First-principles data

AM05 run on CaCdOS in P63mc finished: average ε_∞ = 5.068, n_avg (long-wavelength limit, mean over directions) = 2.251, n_e − n_o = -0.077
HSE06 run on Hg4 Mg2 S1 Se5 in Cm, #8, (100) in-plane biaxial strain of +1.5%, no out-of-plane cell relaxation finished: calculated electronic band gap = 1.04 eV
r²SCAN run on MoCo intermetallic in P4/mmm, #123, lattice parameters set to MoIr values finished: average nearest-neighbor distance ⟨d_NN⟩ = 2.749 angstrom, mean distance between the cobalt site and the 12 closest atoms = 2.752 angstrom
AM05 run on B2 AlRu in Pm-3m finished: density of electronic states g(E) within roughly 0.4 eV on either side of the Fermi level = 0.765 states/eV per atom
PBEsol run on zinc-blende GaAs in F-43m, +2% biaxial strain in the (110) plane, other dimensions held finished: elastic strain energy = 9.119 meV per atom, average in-plane normal stress (+ tensile, − compressive) = 3.103 GPa
PBEsol run on Br2 Ca1 Cl2 In1 Tl1 in Cm, #8 finished: average ε_∞ = 4.138, n_avg (long-wavelength limit, mean over directions) = 2.034
PBEsol run on Sc2ZrGaC (scandium zirconium gallium carbide) in P4/mmm, #123 finished: density of electronic states g(E) within roughly 0.2 eV on either side of the Fermi level = 0.393 states/eV per atom, arithmetic mean of the Voigt and Reuss shear moduli = 94.69 GPa, E_Hill = 225.4 GPa, elastic tensor component C11 = 265.8 GPa, elastic tensor component C12 = 40.07 GPa, elastic tensor component C13 = 42.42 GPa
PBEsol run on Pd4Al3In5 in P-43m finished: bulk modulus B = 101 GPa
B3LYP run on RaSrSTe in R3m, +2% uniaxial strain along [0001] finished: calculated electronic band gap = 2.95 eV
r2SCAN+D3(BJ) run on alpha-magnesium, uniaxial [11-20] strain of -2.4% finished: density of electronic states g(E) within roughly 0.2 eV on either side of the Fermi level = 0.352 states/eV per atom, mean magnitude of the group velocity on the Fermi surface = 9.320 10⁵ m/s, ħω_p (directional average) = 7.337 eV, ⟨ρλ⟩ (orientational average) = 10.67 10⁻¹⁶ Ω m², elastic strain energy = 2.741 meV per atom, uniaxial stress (tension positive) = -1.669 GPa
r²SCAN run on IrCu2Al3 intermetallic in Cmmm, #65 finished: a-axis length = 4.204 angstrom, lattice parameter b = 12.57 angstrom, cell parameter along the c axis = 2.973 angstrom, D_calc = 8.462 g/cm^3, average nearest-neighbor distance ⟨d_NN⟩ = 2.556 angstrom
LDA run on In3GaP4 in P3m1 finished: ΔH_f = -0.24 eV/atom
rVV10 run on Ti2SSeTe2 in Pm (remark: without LO-TO splitting) finished: highest optical phonon frequency at Γ = 320 cm-1
rSCAN run on Nb2W2RuC5 (niobium tungsten ruthenium carbide) in P3m1, #156 finished: ΔH_f = -0.09 eV/atom
PBEsol run on Ba2AuP (barium gold phosphide) in Fm-3m, #225, +0.75% biaxial strain parallel to (111) (remark: doubtful) finished: average ε_∞ = 19.94, n_avg (long-wavelength limit, mean over directions) = 4.466
r²SCAN run on Mg2Pb3S5 (magnesium lead sulfide) in R-3m, #166 finished: calculated minimum direct band gap = 1.279 eV
r²SCAN run on Rb2AgInCl6 double perovskite finished: min. optical phonon freq. at Γ (imag. as negative) = -40.72 cm-1, average ε_∞ = 3.264, n_avg (long-wavelength limit, mean over directions) = 1.806, n_e − n_o = 0.000
AM05 run on V2Mn3Al intermetallic in P4/mmm, #123 (remark: doubtful) finished: density of electronic states g(E) within roughly 0.2 eV on either side of the Fermi level = 0.839 states/eV per atom, spin polarisation in the vicinity of the Fermi level = -37.73 %, largest atomic spin magnetic moment = 1.965 μB
r²SCAN run on BaPbZr2O6 (barium lead zirconium oxide) in Imm2, #44 (remark: without LO-TO splitting) finished: highest optical phonon frequency at Γ = 795 cm-1
rVV10 run on ScSb3Se4Te2 in Cm finished: calculated electronic band gap = 0.38 eV
HSE12s run on Be2Si2PSb3 in C2, on the lattice of Be2Si2PAs3 finished: calculated electronic band gap = 0.61 eV
PBEsol run on ordered Zn0.25Cd0.75S0.75Se0.25 in P3m1, #156, at 1 gigapascals (remark: doubtful) finished: average ε_∞ = 6.673, n_avg (long-wavelength limit, mean over directions) = 2.583
PBEsol+D3 run on mercuric hexafluorosilicate in R-3, #148 (remark: without LO-TO splitting) finished: highest optical phonon frequency at Γ = 712 cm-1
PET-MAD-S 1.6+D3(BJ) (machine-learned potential) run on MgAs3P in Pc finished: average volume per atom = 21.8 Å³ per atom
PET-MAD-S 1.6 (machine-learned potential) run on Bi2 Ge1 S1 in I-42d, #122 finished: min. optical phonon freq. at Γ (imag. as negative) = -81.60 cm-1
rev-vdW-DF2 run on Hg6S5Se in P31m finished: average volume per atom = 27.5 Å³ per atom
AM05 run on NiW3B4 (nickel tungsten boride) in Cm, #8, shear strain of +5.4% between the [100] and [010] directions finished: density of electronic states g(E) within roughly 0.2 eV on either side of the Fermi level = 0.376 states/eV per atom
PBEsol run on Al1 Ga1 Mg1 S1 Se1 Te2 in P1, #1 finished: average ε_∞ = 7.114, n_avg (long-wavelength limit, mean over directions) = 2.667
WC run on Ag2 Ba1 Cl6 Ge1 in R3, #146 finished: average volume per atom = 25.8 Å³ per atom
MS1 run on ordered YTe0.5Se1.5 in P-4m2, #115 (remark: doubtful: it includes the strain energy of another functional's geometry) finished: ΔH_f = -1.55 eV/atom
DD-r2SCANH run on Na4BaP2 (sodium barium phosphide) in R-3m, #166, lattice parameters set to Na4RaP2 values finished: calculated minimum direct band gap = 1.902 eV
evGW0@r2SCAN run on CsScTe2 in R-3m finished: calculated electronic band gap = 2.36 eV